Computed values

Within rev-vdW-DF2, the reaction Ir(EtCp)(chd)* → Ir(EtCp)* + chd* on Ir(100) (chd: 1,3-cyclohexadiene) (remark: this method puts whole depositions too far uphill; an adsorbed state has a lower form, perhaps behind a barrier) is found to have a ΔE$_{rxn}$ (species adsorbed separately) of -4.24 eV.

Within r²SCAN+rVV10//rev-vdW-DF2, decomposition of adsorbed Rh(CH$_{2}$CHCH$_{2}$)(CO)$_{2}$ to adsorbed Rh(CH$_{2}$CHCH$_{2}$)(CO) and adsorbed CO on the Rh(100) surface (remark: this method puts whole depositions too far uphill) is found to have a ΔE$_{rxn}$ (species adsorbed separately) of -0.26 eV.